DFT results

compound, space group, case, method, remark, result
Hf₂Si₂O₅N₂ glass, -, "reaction Si-O + NH3 → Si-NH2 + H-O of one molecule with one Si-O bond, at one 1.59 Å bond picked for a low transition state, with the attacked Si bonded to 3 O and 1 N, and the leaving O to 1 Si and 1 Hf at an angle of 132° to the bond, in the product", r2SCAN+rVV10, a learned potential made the glass; other bonds change too, Si–O distance (attacked atom to leaving atom) 2.79 angstrom; internuclear distance r between the attacked silicon and the nitrogen of the attacking molecule 1.83 angstrom; N(molecule)–H(transferred) distance 2.70 angstrom; internuclear distance r from the migrating H to the leaving-group O 0.97 angstrom
NiCl₂ surface with (101̄4) orientation, -, "ligand transfer Cl* + Ga(CH3)3 → CH3* + GaCl(CH3)2, which hands CH3 to a top Ni atom (originally bonded to 5 Cl), 1.44 nm² cell", r2SCAN+rVV10, not checked against measurements; its electronic state is in doubt; the product has a lower form, "net reaction energy including product desorption, relative to the separated reactants 1.29 eV; product desorption energy 0.86 eV"
the product complex of the gas-phase ligand exchange InHF2 + AlH3 → InH2F + AlH2F, -, singlet, PBE0-D3(BJ)//ωB97X-D3(BJ), not checked against measurements, relative enthalpy at 298 K (vs. separated reactants) -338.0 kJ mol⁻¹
single O atom adsorbed on Re(0001), -, -, r2SCAN+rVV10, -, "d_min(adatom–Re) at the saddle point of the lowest-energy hopping path 1.94 angstrom; adatom height at the transition state of the easiest hop, relative to the clean surface's outermost atom 1.37 angstrom; Bader charge at the transition state of the lowest-barrier hop -1.01 e; absolute value of the Hirshfeld-projected spin moment on the adatom, easiest-hop TS 0.00 μB"
ZrSi₂, Cmcm, "Y diffusion by exchange with a vacancy, on Zr's site, paired with a vacancy of Zr, axes c < a < b", r²SCAN, -, "net atomic charge of Y from Bader analysis, lowest-energy state 1.49 e; Y magnetic moment in the lowest-energy configuration 0 μB; ground-state relaxation volume -0.6 Å^3; minimum Y-Si distance in the ground state 2.78 angstrom; minimum Y-Zr distance in the ground state 3.61 angstrom"
dissociation step *CH₃OH → *CH₃ + *OH on O/Mo(110) with 10.7 O atoms per nm² already on the surface, -, 1.12 nm² cell, rev-vdW-DF2, the layer has a lower arrangement that the search missed, "C-O bond length in the transition state (breaking bond) 2.27 angstrom; imaginary frequency of the transition state (magnitude, rigid slab) 264 cm⁻¹; Bader charge on the adsorbate in the transition state (net) -0.28 e; zero-point energy correction to the forward activation energy -0.17 eV"
amorphous ternary oxide containing indium and gallium in a mole ratio of 2 to 1, -, "O atom (bonded to 4 In; 3.53 Å from the defect) at an O vacancy holding one H (charge +1; as H on metal; the missing O was bonded to 2 In and 1 Ga; nearest metals Ga at 1.9 Å, In at 2.1 Å, In at 2.7 Å, In at 3.3 Å and In at 3.5 Å)", HSE06 on r2SCAN geometries, such values missed their lab check; a learned potential made the glass, nuclear quadrupole coupling constant C_Q of ¹⁷O -1.90 MHz
W, Im-3m, "randomly placed Ir atoms on W sites, 12.0 per 100 lattice sites", GGA-PBEsol, -, ρ_calc 19.9 g/cm3; volume change relative to the perfect crystal with the same number of lattice sites (uncertainty at least 0.5 percentage points) -0.8 %
NbB2, P6/mmm, "Au migration by the vacancy mechanism, on Nb's site, paired with a vacancy of Nb", PBEsol on r2SCAN geometries, the same calculation in r2SCAN missed its lab check, activation energy of diffusion at a fixed vacancy concentration 5.12 eV
distorted cubic TaN(100) without adsorbates, -, "surface Ta atom (bonded to 5 N, and to C of the adsorbate; 0.5 Å below the adsorbate-free surface's top heavy atom; one of 2 alike) beside intact adsorbed Ru(EtCp)2, coverage 0.65 per nm²", RPBE ΔSCF on r2SCAN+rVV10 geometries, "its lab check passed, but had no case like this; the thin slab distorts; the surface is metastable, as it has a lower form; a lower magnetic state wasn't used; partly dissociated, with a bond stretched by over 18%; the slab is probably too thin, so it may be 0.4 eV off; a bond of the surface opens", Ta 4f7/2 core-level shift with respect to the substrate line -0.16 eV
reaction Ni(iPr-amd)2* → Ni(iPr-amd)* + iPr-amd* on Ni/Si-terminated NiSi(111) precovered with 2.6 H per nm², -, "1.54 nm² cell, iPr-amd: N,N'-diisopropylacetamidinate", rev-vdW-DF2, "the layer rearranges into a higher form than its reference, and a lower one may exist", zero-point energy correction to the forward activation energy -0.02 eV
ordered In₀.₅Ga₀.₅As, -, "knocked-on gallium atom, CuAu-ordered zinc blende structure, bonded to 4 As, 144-atom cell at 0 K, kicked about 3° off [111], 5° from pointing at a bonded neighbour, on a line that passes 0.2 Å from the As atom 2.5 Å ahead", r2SCAN molecular dynamics, -, greatest distance of the primary recoil atom from its original site for an initial kinetic energy of 15.7 eV 1.07 angstrom; greatest distance of the primary recoil atom from its original site for an initial kinetic energy of 17.2 eV 1.10 angstrom
adsorbed SiH on Si-terminated Mo₃Si(110) carrying 17.7 pre-adsorbed F per nm², -, 1.35 nm² cell, optB88-vdW//rev-vdW-DF2, "the same calculation in rev-vdW-DF2 missed its lab check on clean surfaces; the surface itself rearranges; the layer rearranges into a higher form than its reference, and a lower one may exist; an adsorbed state may be short-lived", ΔEf [SiH₄(g)/H₂(g) reference] 1.60 eV; change in adsorption energy relative to the clean surface (positive = weaker binding) 2.15 eV
zinc-blende Si₀.₅Ge₀.₅, F4̄3m, "O interstitial paired with an O interstitial (Oᵢ–Oᵢ), an ordered alloy, charge 0, Cs symmetry, local vibrational mode: the highest of 7, mainly a stretch of Si-O", r²SCAN, -, vibrational frequency in the harmonic approximation 981 cm⁻¹; harmonic wavenumber for a supercell of 64 lattice sites with single-k-point sampling 975 cm⁻¹; harmonic frequency with ¹⁸O replacing ¹⁶O at both O sites of the defect 942 cm⁻¹; harmonic frequency with one ²⁸Si atom 1.61 Å from the defect's O replaced by ³⁰Si 973 cm⁻¹
amorphous In-Ga-Zn oxide (In:Ga:Zn = 10:1:1), -, "Ga atom (with a share of the trapped electrons; neighbours O at 1.89, 1.89 and 1.95 Å; nearest metal In at 2.88 Å; 1.5 Å from the defect) at an O vacancy (charge 0; the missing O was bonded to 3 In and 1 Ga; nearest metals Ga at 1.5 Å, In at 2.2 Å, In at 2.2 Å, In at 2.8 Å and In at 3.6 Å)", HSE06 ΔSCF on r2SCAN geometries, not checked against measurements; a learned potential made the glass; the structure isn't a minimum in HSE06; includes a lasting rearrangement of the glass, core-electron binding energy shift ΔCEBE of Ga 2p from the Ga mean in the defect-free film -0.51 eV
reaction Rh(acac)(cod)* + O* → Rh(cyclo[CCH2CH2CHCHCH2CH2CH])(acac)* + OH* on Rh(211) precovered with 7.9 O per nm², -, "1.78 nm² cell, acac: acetylacetonate, cod: 1,5-cyclooctadiene", harmonic transition-state theory on rev-vdW-DF2, "this method missed its lab check on clean surfaces' barriers; the surface itself rearranges; the layer rearranges into a higher form than its reference, and a lower one may exist; the barrier may be too high, as the path starts above the reactants' lowest state; may be too fast, as any rise to the separated fragments isn't counted", "log10 of the forward rate constant in s⁻¹ at 200 °C, per site at unit coverages -7.3; log10 of the forward rate constant in s⁻¹ at 300 °C, per site at unit coverages -3.8; log10 of the forward rate constant in s⁻¹ at 400 °C, per site at unit coverages -1.3"
bare Cu(111), -, "band of the antisymmetric Mo-Cl stretch of Cl bonded to Cu and Mo (one mode per cell) at the reacting site after the step MoO2Cl2 → MoOCl2* + O*, 0.9 nm² cell", rev-vdW-DF2, such values missed their lab check in r2SCAN+rVV10; the product may have lower forms, vibrational frequency in the harmonic approximation 363 cm⁻¹
reaction Ru(dmbd)(CO)3* + O* → Ru(CO)3* + CH3C(CH2)C(CH3)CH2O* on Ru(10-15), -, "dmbd: 2,3-dimethylbutadiene", r2SCAN+rVV10//rev-vdW-DF2, this method puts whole depositions too far uphill, ΔE_rxn (species adsorbed separately) 0.42 eV
Ta₃N₅ glass, -, "reaction Ta-N + HBr → Ta-Br + H-N of one molecule with one Ta-N bond, at one 2.06 Å bond picked for a low transition state, with the attacked Ta bonded to 6 N, and the leaving N to 3 Ta at angles of 103° and 119° to the bond, in the product", r2SCAN+rVV10, a learned potential made the glass; other bonds change too; the molecule falls apart with no barrier; the attacked bond doesn't fully break, q_Bader(attacked Ta) 2.58 e; Bader charge on the leaving N atom -1.46 e; Bader charge of the bromine from the molecule -0.58 e; Bader charge of the transferred hydrogen 0.41 e
amorphous InGaZnO₄ quenched at 3 K/ps, -, "In atom (bonded to 5 O; to 6 O without the defect; 2.00 Å from the defect) at an O vacancy (charge +2; the missing O was bonded to 2 In and 1 Ga; nearest metals In at 2.0 Å, Ga at 2.1 Å, Ga at 2.5 Å, In at 2.7 Å and Ga at 3.3 Å)", LAK on r2SCAN geometries, "such values missed their lab check, which had only other elements; a learned potential made the glass", ¹¹⁵In NMR quadrupolar coupling parameter C_Q 321 MHz
amorphous In-Ga oxide (In:Ga = 1:1), -, metal atom (of those within 4 Å) whose 1s level changes most at an O vacancy (charge +2), LAK on r2SCAN geometries, "such values missed their lab check, which had only other elements; a learned potential made the glass; some sites aren't minima in HSE06; some sites include a lasting rearrangement of the glass", "site-averaged magnitude of C_Q for ¹¹⁵In (27 sites with In in that position) 240 MHz; magnitude of the ¹¹⁵In NQCC C_Q, lowest of 27 In-occupied sites 96 MHz; unsigned quadrupolar coupling C_Q of the ¹¹⁵In nucleus, greatest value among 27 sites where the species is In 386 MHz; ¹¹⁵In NQCC (C_Q) magnitude scatter (1σ, N = 27 In sites) 69 MHz; unsigned ¹¹⁵In QCC (C_Q), avg. of the 4 sites with In–O CN of 4 282 MHz; unsigned ¹¹⁵In QCC (C_Q), avg. of the 16 sites with In–O CN of 5 227 MHz"
GeSe glass, -, "reaction Ge-Se + H2 → Ge-H + H-Se of one molecule with one Ge-Se bond, at one 2.53 Å bond picked for a low transition state, with the attacked Ge bonded to 2 Se and 1 Ge, and the leaving Se to 2 Ge at an angle of 99° to the bond", r2SCAN+rVV10, this method missed its lab check on reaction energies; a learned potential made the glass, ΔrG at 25 °C and gas partial pressures of 1 bar each 1.12 eV; ΔrG at 400 °C and gas partial pressures of 1 bar each 1.57 eV; ΔrG at 900 °C and gas partial pressures of 1 bar each 2.16 eV
Al–O bond cleavage in Al(OH)₂(H₂O)-OAl(OH)₂(H₂O) (a cluster model of Al₂O₃) by H₂PO₄⁻ in aqueous solution, -, "3 further explicit waters, etchant at 1 mol/L, a path on which the metal first binds the new group", ωB97M-V/SMD//B3LYP-D4, "this method missed its lab check; the metal has fewer neighbors than in many solids, so may react far more easily than its film; the metal may hold too few waters; ωB97M-V's barriers on metals are below measured ones; forms with a further bridge, which can be much lower, were left out", gas-phase electronic energy component of the Gibbs free energy of activation at 25 °C -4.9 kJ mol⁻¹; contribution of implicit solvation to the free energy of activation at 25 °C 49.0 kJ mol⁻¹; zero-point energy contribution to the Gibbs free energy of activation at 25 °C -8.4 kJ mol⁻¹; thermal contribution to the activation enthalpy (excluding zero-point energy) at 25 °C 0.7 kJ mol⁻¹; −TΔS‡ at 25 °C -2.7 kJ mol⁻¹
"hydrogenated amorphous silicon, with 10% H (modelled as H12Si108)", -, "reaction Si-Si + H2S → Si-SH + H-Si of one molecule with one Si-Si bond, at one 2.45 Å bond picked for a low product, with the attacked Si bonded to 1 H and 3 Si, and the leaving Si to 4 Si at angles of 109°, 119° and 122° to the bond", r2SCAN on r2SCAN+rVV10 geometries, the same calculation in r2SCAN+rVV10 missed its lab check on reaction energies; a learned potential made the glass; some cells of the glass have a lower form; includes a settling of the glass itself, "energy of reaction from the separated gas molecule and glass, negative when energetically favored -1.64 eV"
amorphous In-Ga-Zn-O (In:Ga:Zn = 3:1:1), -, "O atom (neighbours In at 2.12 Å (which has 4 O), In at 2.13 Å (4 O), In at 2.28 Å (6 O), In at 2.40 Å (6 O); 2.31 Å from the defect) at an O vacancy (charge +2; the missing O was bonded to 2 In and 2 Zn; nearest metals Zn at 2.1 Å, In at 2.2 Å, In at 2.4 Å, Zn at 3.1 Å and In at 3.8 Å)", LAK ΔSCF on r2SCAN geometries, "not checked against measurements; a learned potential made the glass; without the cell's charged background, about 0.2 eV higher per unit of positive charge", core-electron binding energy shift ΔCEBE of O 1s from the O mean in the defect-free film 0.86 eV
(0001) GaN capped with HfO₂, -, Ga atom (bonded to 3 N at 1.99 to 2.00 Å; 0.0 Å from the defect's centre; 0.7 Å into the GaN from the interface at the Ga face (0001) of GaN) at a Ga dangling bond (backed by three N) (charge 0; spin moment 1 μB; 0.7 Å into the GaN from the interface at the Ga face (0001) of GaN) in a stack, PBEsol ΔSCF on HSE06 geometries, atoms' shifts narrowly missed their lab check; one small model of the interface; the mean of any spin-split line, "EB(Ga 2p, with defect) − EB(Ga 2p, same atom without defect) -0.01 eV"
amorphous Ga-Zn oxide (Ga:Zn = 1:5), -, "Zn atom (bonded to 4 O; 3.40 Å from the defect) at interstitial H (charge -1; as H on metal; nearest metals Zn at 1.6 Å, Zn at 1.6 Å, Zn at 2.8 Å, Zn at 2.9 Å and Zn at 3.2 Å)", LAK on r2SCAN geometries, such values missed their lab check; a learned potential made the glass; usually not the lowest form at this charge; includes a lasting rearrangement of the glass, QCC C_Q for Zn-67 -20.7 MHz
Ga_Al at the Σ7 (321)[1̄11] STGB in fcc Al, -, "one Ga atom per 0.30 nm² of boundary, pulled along its normal at 0 K with the lateral lattice held, 52-site bicrystal 4.9 Å across at its narrowest with boundaries 14 Å apart, strain counted from the clean bicrystal's length, tension positive", GGA-PBEsol, "a rearranged structure's, as it has already given way in part", normal stress σn (ε = 15%) 7.9 GPa; normal stress σn (ε = 18%) 8.6 GPa; normal stress σn (ε = 21%) 9.1 GPa; normal stress σn (ε = 21.75%) 9.2 GPa; normal stress σn (ε = 24%) 7.6 GPa; normal stress σn (ε = 27%) 7.9 GPa
amorphous ternary oxide containing gallium and zinc in a mole ratio of 1 to 1, -, "O atom (of a hydroxyl; neighbours Zn at 1.95 Å (which has 4 O), Zn at 1.95 Å (4 O), Zn at 2.35 Å (4 O); H at 0.970 Å; 0.97 Å from the defect) at interstitial H (charge +1; as a hydroxyl; nearest metals Zn at 2.3 Å, Zn at 2.4 Å, Zn at 2.5 Å, Zn at 2.8 Å and Zn at 3.2 Å), 1 eV broadening, energy scale calibrated to ZnO's measured peak", r2SCAN with a full core hole, not checked against measurements; a learned potential made the glass, "O K-edge XAS peak cross-section (1st of 2 peaks) 1.53 Mb; O K-edge XANES peak height (absolute cross section, 2nd of 2 peaks) 0.50 Mb"
V_O defect in the vicinity of the interface between HfO₂ and the In-terminated (001) surface of InP, -, "3.3 Å into the amorphous HfO2 from interface 1, the upper cation-terminated (001) face of InP against HfO2, at a site bonded to 4 Hf", HSE, one site in one model; one charge is only metastable; not converged with the cell's size; a lower structure may be missing; this method missed its lab check; includes rebonding, "offset ΔQ of the potential energy minima in the configuration coordinate diagram, +2/0 32.0 amu^½ Å"
HfSi₂, Cmcm, "freestanding 0.55-nm-thick (001)-oriented thin film, 3 atomic layers, 300 K, current along [100]", RPBE on rescaled r2SCAN geometries, not checked against measurements, width-normalised ballistic conductance for a chemical potential shift of -0.2 eV 4.69 G₀/nm; width-normalised ballistic conductance for a chemical potential shift of -0.1 eV 4.95 G₀/nm; width-normalised ballistic conductance for a chemical potential shift of +0.1 eV 5.73 G₀/nm; width-normalised ballistic conductance for a chemical potential shift of +0.2 eV 5.48 G₀/nm
O vacancy near the SiO₂/polar-GaN interfaces, -, "1.4 Å into the amorphous SiO2 from interface 2, the N face, (000-1), of GaN against SiO2", HSE, one site in one model; a metastable level; this method missed its lab check, "Et − Ev (+1/0), GaN 1.28 eV"